Computed values

monoclinic Cu2PdCl4 (space group C2, #5) was studied in HSEsol, where its total magnetic moment per atom equals 0.0 Bohr magnetons per atom. Within r²SCAN, orthorhombic perovskite barium metatitanate is found to have a total magnetic moment per atom of 0.0 Bohr magnetons per atom.